Calculated properties

Q: What does r2SCAN give for monoclinic Ca4In5Ga2 (P2/m)?
A: The unscreened plasma energy of the conduction electrons is 4.94 eV, the lowest unscreened intraband plasma energy over electric-field directions is 3.54 eV, the lowest plasmon energy is 11.77 eV, the −ε1/ε2 at 633 nm is 0.74, the solar-weighted absorptance of an optically thick sample is 28 % and the VLT (10 nm film) is 28 %.

Task: estimate the r2SCAN result for orthorhombic IrPtSn2 (Pmma).
Answer: unscreened plasma energy of the conduction electrons 6.30 eV, lowest unscreened intraband plasma energy over electric-field directions 5.17 eV, lowest plasmon energy 15.71 eV, −ε1/ε2 at 633 nm 0.42, solar-weighted absorptance of an optically thick sample 37 % and VLT (10 nm film) 33 %